{"compound": "amorphous InGaZnO4 cooled from the melt at 270 K/ps", "system": "O atom (bonded to 1 In, 1 Ga and 1 Zn; 2.75 Å from the defect) at an O vacancy (charge +2; the missing O was bonded to 2 In and 2 Zn; nearest metals Zn at 1.6 Å, Zn at 1.9 Å, In at 2.5 Å, In at 2.6 Å and Ga at 3.0 Å)", "method": "r²SCAN", "remark": "not checked against measurements; a learned potential made the glass; includes a lasting rearrangement of the glass; without the cell's charged background, about 0.2 eV higher per unit of positive charge; with the core hole its sign may differ", "initial-state ΔBE(O 1s) vs. the O mean in the defect-free film [eV]": -0.36, "ΔE_B(O 1s, initial state) with respect to the same site in the defect-free cell [eV]": 0.04}